First-principles data

1. C DB backed by three Si atoms near the interface of SiO2 with the polar faces of 4H-SiC, interface model 4, 0.8 Å into the 4H-SiC from interface 2, the C face, (000-1), of 4H-SiC against SiO2, total charge 0, reaction: C• + H2 → C-H + H: HSE06 hybrid DFT (remark: one path at one site in one model; the reactants have a lower arrangement; this method missed its lab check) energy of the initial state relative to the neutral dangling bond alone and H2 in the gas 0.91 eV
2. Ge dangling-bond centre with two Ge and one Si neighbours near the interface of SiO2 and relaxed Si0.25Ge0.75(001), 0.5 Å into the Si0.25Ge0.75 from interface 2, total charge 0, reaction: Ge• + H2 → Ge-H + H: RPBE (remark: one path at one site in one model; the released atom ends up bonded, not free; the same calculation in HSE06 missed its lab check) energy of the initial state relative to the neutral dangling bond alone and H2 in the gas 0.10 eV, reaction energy from separated reactants to separated products 1.61 eV
3. near-interface Si dangling bond backed by three Si, HfSiO4 on Si(001), 0.6 Å into the Si from interface 1, the upper (001) face of Si against HfSiO4, total charge 0, reaction: Si• + H2 → Si-H + H: RPBE (remark: one path at one site in one model; the released atom ends up bonded, not free; the same calculation in HSE06 missed its lab check) energy of the initial state relative to the neutral dangling bond alone and H2 in the gas 0.38 eV, energy of the transition state relative to the neutral dangling bond alone and H2 in the gas 1.50 eV, reaction energy from separated reactants to separated products 1.34 eV
4. Ge dangling bond back-bonded to two Ge and one O near the HfO2/Ge(001) interface, 0.4 Å into the Ge from interface 2, the lower (001) face of Ge against HfO2, total charge 0, reaction: Ge• + H2 → Ge-H + H: LC-ωPBE (remark: one path at one site in one model; the released atom ends up bonded, not free; the start is hardly a minimum; not checked against measurements) energy of the initial state relative to the neutral dangling bond alone and H2 in the gas 0.84 eV
5. model 2 of the SiO2/Si(001) interface, Si dangling bond (backed by three Si, a model of the Pb1 centre) near the interface, 1.1 Å into the Si from interface 2, total charge 0, reaction: Si• + H2 → Si-H + H: r²SCAN+rVV10 (remark: one path at one site in one model; the released atom ends up bonded, not free; the same calculation in HSE06 missed its lab check) energy of the initial state relative to the neutral dangling bond alone and H2 in the gas 0.06 eV, energy of the transition state relative to the neutral dangling bond alone and H2 in the gas 1.04 eV, energy of the final state relative to the neutral dangling bond alone and H2 in the gas 0.45 eV, reaction energy from separated reactants to separated products 1.32 eV
6. Si dangling bond with back-bonds to two Si and one O near the interface between SiO2 and Si0.75Ge0.25(001) pseudomorphic to Si, 0.7 Å into the Si0.75Ge0.25 from interface 2, total charge 0, reaction: Si• + H2 → Si-H + H: r2SCAN meta-GGA (remark: one path at one site in one model; the released atom ends up bonded, not free; the same calculation in HSE06 missed its lab check) energy of the initial state relative to the neutral dangling bond alone and H2 in the gas 0.52 eV, energy of the transition state relative to the neutral dangling bond alone and H2 in the gas 0.95 eV, energy of the final state relative to the neutral dangling bond alone and H2 in the gas 0.47 eV, reaction energy from separated reactants to separated products 1.31 eV
7. an As dangling bond (backed by one Al, one Ga and one In) near the interface of Al2O3 on As-terminated In0.5Ga0.5As(001), 1.1 Å into the In0.5Ga0.5As from interface 1, the upper As-terminated (001) face of In0.5Ga0.5As against Al2O3, total charge 0, reaction: As• + H2 → As-H + H: LC-ωPBE (remark: one path at one site in one model; the released atom ends up bonded, not free; not checked against measurements) energy of the initial state relative to the neutral dangling bond alone and H2 in the gas 0.27 eV, energy of the final state relative to the neutral dangling bond alone and H2 in the gas -0.32 eV, reaction energy from separated reactants to separated products 1.52 eV
8. undercoordinated N atom with a dangling bond and back bonds to two Ga and one Al near the interface between Al2O3 and (0001) Al0.25Ga0.75N, 1.1 Å into the Al0.25Ga0.75N from interface 2, the N face, (000-1), of Al0.25Ga0.75N against Al2O3, total charge 0, reaction: N• + H2 → N-H + H: RPBE (remark: one path at one site in one model; the start was held apart, and is no minimum; not checked against measurements) energy of the initial state relative to the neutral dangling bond alone and H2 in the gas 1.27 eV
9. a Ge dangling bond (backed by two Si and one Ge) near the interface of SiO2 on relaxed Si0.5Ge0.5(001), 0.5 Å into the Si0.5Ge0.5 from interface 2, total charge 0, reaction: Ge• + H2 → Ge-H + H: r²SCAN+rVV10 (remark: one path at one site in one model; the released atom ends up bonded, not free; the reactants have a lower arrangement; the same calculation in HSE06 missed its lab check) energy of the initial state relative to the neutral dangling bond alone and H2 in the gas 0.62 eV
10. a Ga dangling bond (backed by three N) near the interface of Si3N4 on the polar faces of GaN, 0.6 Å into the GaN from interface 1, the Ga face, (0001), of GaN against Si3N4, total charge 0, reaction: Ga• + H2 → Ga-H + H: HISS (remark: one path at one site in one model; the released atom ends up bonded, not free; not checked against measurements) energy of the initial state relative to the neutral dangling bond alone and H2 in the gas 0.69 eV, energy of the transition state relative to the neutral dangling bond alone and H2 in the gas 1.30 eV, energy of the final state relative to the neutral dangling bond alone and H2 in the gas -0.13 eV, reaction energy from separated reactants to separated products 1.06 eV
11. near-interface N dangling bond with mixed back bonds (two Al, one Ga) for SiO2 on polar-oriented Al0.25Ga0.75N, 0.8 Å into the Al0.25Ga0.75N from interface 2, the N face, (000-1), of Al0.25Ga0.75N against SiO2, total charge 0, reaction: N• + H2 → N-H + H: HSE06 hybrid DFT (remark: one path at one site in one model; not checked against measurements) energy of the initial state relative to the neutral dangling bond alone and H2 in the gas 0.68 eV, energy of the transition state relative to the neutral dangling bond alone and H2 in the gas 0.75 eV, energy of the final state relative to the neutral dangling bond alone and H2 in the gas 0.10 eV, reaction energy from separated reactants to separated products -0.29 eV
12. a Ge dangling bond (backed by three Ge) near the interface of GeO2 on Ge(001) (model 2), 2.3 Å into the Ge from interface 1, total charge 0, reaction: Ge• + H2 → Ge-H + H: r²SCAN+rVV10 (remark: one path at one site in one model; the released atom ends up bonded, not free; not checked against measurements) energy of the initial state relative to the neutral dangling bond alone and H2 in the gas -0.03 eV, energy of the transition state relative to the neutral dangling bond alone and H2 in the gas 1.09 eV, reaction energy from separated reactants to separated products 1.49 eV
13. Si dangling bond with two Ge back bonds and one O back bond near the interface between a HfO2/SiO2 stack and Si0.75Ge0.25(001) strained to the Si lattice constant, 0.4 Å into the Si0.75Ge0.25 from interface 4, the lower (001) face of Si0.75Ge0.25 against SiO2, total charge 0, reaction: Si• + H2 → Si-H + H: r²SCAN+rVV10 (remark: one path at one site in one model; the released atom ends up bonded, not free; the same calculation in HSE06 missed its lab check) energy of the initial state relative to the neutral dangling bond alone and H2 in the gas -0.28 eV, energy of the transition state relative to the neutral dangling bond alone and H2 in the gas 0.71 eV, reaction energy from separated reactants to separated products 0.99 eV
14. an Al dangling bond (backed by three N) near the interface of Si3N4 on the polar faces of Al0.25Ga0.75N, 0.7 Å into the Al0.25Ga0.75N from interface 1, the metal face, (0001), of Al0.25Ga0.75N against Si3N4, total charge 0, reaction: Al• + H2 → Al-H + H: r2SCAN meta-GGA (remark: one path at one site in one model; the H2 is bound to the site; the released atom ends up bonded, not free; not checked against measurements) energy of the initial state relative to the neutral dangling bond alone and H2 in the gas 0.51 eV, energy of the transition state relative to the neutral dangling bond alone and H2 in the gas 1.01 eV, energy of the final state relative to the neutral dangling bond alone and H2 in the gas -0.21 eV, reaction energy from separated reactants to separated products 1.02 eV
15. N dangling bond (backed by three Ga) near the interface of Al2SiO5 on GaN(0001), 1.0 Å into the GaN from interface 2, the N face, (000-1), of GaN against Al2SiO5, total charge 0, reaction: N• + H2 → N-H + H: RPBE (remark: one path at one site in one model; not checked against measurements) energy of the initial state relative to the neutral dangling bond alone and H2 in the gas 0.49 eV, energy of the transition state relative to the neutral dangling bond alone and H2 in the gas 0.72 eV, energy of the final state relative to the neutral dangling bond alone and H2 in the gas 0.19 eV, reaction energy from separated reactants to separated products -0.05 eV